Simulation summary

When a Zr<sub>Al</sub>-C<sub>Al</sub> pair in alpha-aluminum(III) oxide [#167] is calculated with PBE0 (remark: C_Al–Zr_Al(0) has rearranged away from the named sites), the ε(2+/0) − E<sub>v</sub> is 4.60 eV.

When Co on C's site in 4H-SiC [P63mc] (site 2a at 0 0 0.19) is calculated with r2SCAN with HSE06 band edges, the ε(2+/+) − E<sub>v</sub> is 0.53 eV, the E<sub>c</sub> − ε(2+/+) is 2.62 eV, the ε(+/0) − E<sub>v</sub> is 2.38 eV, the E<sub>c</sub> − ε(+/0) is 0.76 eV, the ε(0/−) − E<sub>v</sub> is 2.61 eV and the E<sub>c</sub> − ε(0/−) is 0.53 eV.

When W<sub>Re</sub> in ReLi<sub>5</sub>O<sub>6</sub> [#12] is calculated with HSE06, the ε(3+/2+) − E<sub>v</sub> is 0.69 eV and the E<sub>c</sub> − ε(3+/2+) is 2.91 eV.

When V<sub>Y</sub> in LuYO<sub>4</sub> [#8] is calculated with HSE06, the ε(2−/3−) − E<sub>v</sub> is 1.95 eV and the E<sub>c</sub> − ε(2−/3−) is 3.91 eV.

When V<sub>Te</sub> in AlAuTe<sub>2</sub> [#84] is calculated with HSE06 (remark: further charges may be stable), the ε(2+/0) − E<sub>v</sub> is 0.28 eV and the E<sub>c</sub> − ε(2+/0) is 2.15 eV.

We ran HSE06 on a W<sub>Hf</sub>-Al<sub>Zr</sub> pair in ordered Hf<sub>0.5</sub>Zr<sub>0.5</sub>O<sub>2</sub> [#7] (ordered alloy structure) (remark: some electrons of Al_Zr–W_Hf(-4) may be the host's own) and found that its ε(3−/4−) − E<sub>v</sub> is 5.24 eV and its E<sub>c</sub> − ε(3−/4−) is 0.34 eV.

We ran r²SCAN on V<sub>O</sub> in fluorite ceric oxide (remark: a lower state of v_O(0) may be missing; a lower state of v_O(+1) may be missing) and found that its ε(+/0) − E<sub>v</sub> is 2.18 eV.

We ran r²SCAN on N on O's site next to Zn on Ga's site in β-Ga2O3 [C2/m] (remark: the host may rearrange around N_O–Zn_Ga(+4)) and found that its ε(4+/3+) − E<sub>v</sub> is -0.23 eV.

When N<sub>S</sub> in BeCu<sub>2</sub>SiS<sub>4</sub> [#121] is calculated with HSE06, the ε(0/−) − E<sub>v</sub> is 0.54 eV and the E<sub>c</sub> − ε(0/−) is 2.17 eV.

We ran r2SCAN with HSE06 band edges on F on O's site in AlTaO4 [Pbcn] (site 8d at 0.23 0.19 0.08) (remark: further charges may be stable) and found that its ε(+/0) − E<sub>v</sub> is 4.50 eV and its E<sub>c</sub> − ε(+/0) is 0.46 eV.

When an O<sub>F</sub>-O<sub>F</sub> pair in calcium difluoride [#225] is calculated with PBE0, the ε(2+/+) − E<sub>v</sub> is 2.70 eV, the ε(+/0) − E<sub>v</sub> is 4.72 eV and the ε(0/2−) − E<sub>v</sub> is 5.73 eV.

When B on Si's site next to interstitial Na in α-quartz SiO2 [P3221] is calculated with PBE0 (remark: the host may rearrange around B_Si–Na_i(-2); some electrons of B_Si–Na_i(-2) may be the host's own), the ε(0/2−) − E<sub>v</sub> is 7.86 eV.